DFT results

Al3P2As (P3m1, trigonal) was studied in DFT-r2SCAN, where its C13 equals 42.66 GPa, its C33 equals 170.8 GPa and its C44 equals 43.48 GPa.